First-principles data

- Ag5Pd2La4 (P2/m): MACE-MPA-0 (machine-learned potential) enthalpy of formation -0.45 eV atom⁻¹
- IrBaP (Cmce): BEEF-vdW (remark: doubtful: it includes the strain energy of another functional's geometry) enthalpy of formation -0.94 eV atom⁻¹
- Al2Ti6PN (C2/m): BEEF-vdW enthalpy of formation -0.75 eV atom⁻¹
- Al2C (P-3m1): DFT (r2SCAN) enthalpy of formation -0.09 eV atom⁻¹
- Pt2SnS2Se4 (C2/m), isolated sheet, 1L nanosheet: PET-MAD-S 1.6 (machine-learned potential) (remark: doubtful: it includes the strain energy of another functional's geometry) enthalpy of formation -0.45 eV atom⁻¹
- Ga3NbTi4 (I4/mcm): DFT (PBEsol) enthalpy of formation -0.45 eV atom⁻¹
- SnGa2Au2Sr (P-3m1): r²SCAN+SOC (remark: doubtful: it includes the strain energy of another functional's geometry) enthalpy of formation -0.43 eV atom⁻¹
- CaY6Se8 (Fm-3m): DFT (PBEsol) enthalpy of formation -1.93 eV atom⁻¹
- Ga3PAs2 (C222_1): SCAN+rVV10 (remark: doubtful: it includes the strain energy of another functional's geometry) enthalpy of formation -0.39 eV atom⁻¹
- TaZr5Ge4 (P4/m): DFT-LDA (remark: doubtful: it includes the strain energy of another functional's geometry) enthalpy of formation -0.84 eV atom⁻¹
- SnHf3O8 (P-43m): DFT (r2SCAN) (remark: doubtful: two programs disagree under PBEsol) enthalpy of formation -3.35 eV atom⁻¹
- Ge3O4 (P4_2/mbc): MACE-MPA-0 (machine-learned potential) enthalpy of formation -1.52 eV atom⁻¹
- SnGe4SSe4 (R3m): PET-OMAD-S (machine-learned potential) enthalpy of formation -0.29 eV atom⁻¹
- PtRhRu3 (P3m1): DFT (PBEsol) enthalpy of formation 0.02 eV atom⁻¹
- SnAgAu4 (C2/m): r²SCAN+SOC (remark: doubtful: it includes the strain energy of another functional's geometry) enthalpy of formation -0.03 eV atom⁻¹
- Sn2GeSi3N8 (Cc): DFT-LDA enthalpy of formation -0.79 eV atom⁻¹
- CaRu2S6 (P-31m): DFT (r2SCAN) (remark: doubtful: it includes the strain energy of another functional's geometry) enthalpy of formation -0.68 eV atom⁻¹
- Sc2Te (C2/m): hybrid DFT (HSE06) (remark: doubtful: it includes the strain energy of another functional's geometry) enthalpy of formation -0.89 eV atom⁻¹
- Ca2PtO4 (Pbam): DFT (PBEsol) enthalpy of formation -2.07 eV atom⁻¹
- ordered AlAs0.75P0.25 (Pm-3m): SevenNet-0 (machine-learned potential) enthalpy of formation -0.26 eV atom⁻¹
- Ag5MgCa (I-4m2): BEEF-vdW enthalpy of formation -0.21 eV atom⁻¹
- Zn3Au5PdMg3 (Imm2): AM05 (remark: doubtful: it includes the strain energy of another functional's geometry) enthalpy of formation -0.45 eV atom⁻¹
- PdNbZr2 (P4/mmm): PET-OMAD-S (machine-learned potential) enthalpy of formation -0.36 eV atom⁻¹
- SnZnAgCuS4 (P2_1): DFT-LDA (remark: doubtful: it includes the strain energy of another functional's geometry) enthalpy of formation -0.45 eV atom⁻¹